Calculated properties

AM05 gives CsKCd2Cl4Br2 in I4/mmm (remark: doubtful: it includes the strain energy of another functional's geometry) a mixing enthalpy with respect to P4/mmm CsCdCl2Br and P4/mmm KCdCl2Br of 0.849 meV per atom.